Simulation summary

r2SCAN ΔSCF on r2SCAN+rVV10 geometries predicts that a Cl atom (bonded to 3 Pt of the surface) of reacted SiMe3Cl (split into C3H9Si (on Pt) and Cl (on Pt)) on bare Pt(111) (coverage 0.94 per nm²) (remark: its lab check passed, but had no case like this; other products may be lower) has a Cl 2p3/2 core-level binding energy (CLBE, Fermi-level reference, aligned to one measured peak) of 198.43 eV.